Simulation summary

| crystal | symmetry | functional | magnetic moment [μB per atom] |
|---|---|---|---|
| CaGaAlSi | P3m1 | r²SCAN | 0.0 |
| Pd5Au2Hg2Sb | Cmmm | r²SCAN | 0.0 |
| Sr20Ag33 | Cm | r²SCAN+rVV10 | 0.0 |
| Ge2SiO6 | C2/m | r²SCAN+rVV10 | 0.0 |
| Hf2N2Te | P42/nmc | r²SCAN | 0.0 |
| Sc6Rh8Pb3 | P4/mmm | r²SCAN | 0.0 |
| Hf4C2N | C2/m | r²SCAN | 0.0 |
| InBrCl2 | C2/c | r²SCAN+rVV10 | 0.0 |